Computed values

Crystal, Space group, Case, lab value, Method, Remark, Result
copper germanium selenide (Cu2GeSe3), "Cc, #9", "(010) surface, 11.8 Å thick film", -, PBEsol, -, electron affinity 4.69 eV
VIr3, Pm-3m, "(111) surface, 8.8 Å film", -, r2SCAN, -, surface formation energy 2.73 J/m²
NbVC, P3m1, -, -, PBE, -, lowest ω_opt(Γ) (< 0 if imaginary) 178.9 1/cm
Mg2Hg2SeS3, "Fmm2, #42", -, -, PBEsol, doubtful, mean high-frequency relative permittivity 6.869; isotropically averaged refractive index n(λ → ∞) 2.621
Nb2GeSe (100), "Imm2, #44", 6.9 Å thick film, -, PBE, -, average distance from each atom to its closest neighbor 2.572 angstrom; height difference between the highest and lowest nuclei in the film 5.692 angstrom; separation of the closest pair of atoms 2.465 angstrom
SnPbF4, "P4/mmm, #123", -, -, PBE, doubtful: it includes the strain energy of another functional's geometry, ΔE_mix vs. Fm-3m PbF2 and Fm-3m SnF2 0.537 meV atom⁻¹
NiCuO4 (110), "Imma, #74", 7.9 Å thick film, -, PBE, -, magnetic moment per atom 0.11 μB/atom
wurtzite aluminum phosphide, -, "P_Al^{0}, calculated in a cell of 36 atoms", "undoped AlP (cubic, F-43m): band gap 2.42 eV", PBE, -, calculated width of the largest electronic gap close to EF 0.646 eV; calculated highest occupied to lowest unoccupied eigenvalue gap 0.565 eV